Calculated properties

strontium aluminum tantalum oxide (SrAlTaO5) (space group C2/c, No. 15)
functional: r2SCAN meta-GGA
cell volume per atom: 13.3 Å³ per atom

calcium zirconium niobium nitride (CaZr20Nb6N27) (space group R-3m, No. 166)
functional: r2SCAN meta-GGA
cell volume per atom: 11.8 Å³ per atom

TmHO (space group Pnma, No. 62)
functional: rev-vdW-DF2
cell volume per atom: 11.8 Å³ per atom

Cr2B9P13 (space group R3m)
functional: HSE06 hybrid DFT
cell volume per atom: 12.2 Å³ per atom

NaAgGaAlO4 (space group Pc, No. 7)
functional: HSE06 hybrid DFT
cell volume per atom: 13.1 Å³ per atom

Se33S4 (space group C2, No. 5)
functional: r2SCAN+rVV10
cell volume per atom: 27.2 Å³ per atom

magnesium tantalum oxide (MgTa10O26) (space group Pc, No. 7)
functional: r2SCAN meta-GGA
cell volume per atom: 12.1 Å³ per atom

Ba2BeSiO2N2 (space group C2/m, No. 12)
functional: r2SCAN+rVV10
cell volume per atom: 14.1 Å³ per atom

iron molybdenum nitride (FeMoN2) (space group P6_3/mmc, No. 194)
functional: r2SCAN meta-GGA
cell volume per atom: 9.7 Å³ per atom

yttrium carbide (Y4C3) (space group I-43d, No. 220)
functional: r2SCAN+rVV10
cell volume per atom: 17.2 Å³ per atom

gallium chromium rhodium oxide (GaCrRh2O6) (space group C2/c, No. 15)
functional: HSE06 hybrid DFT
cell volume per atom: 10.1 Å³ per atom

CaRh(OH)Te2 (space group P3m1, No. 156)
functional: r2SCAN+rVV10
cell volume per atom: 19.4 Å³ per atom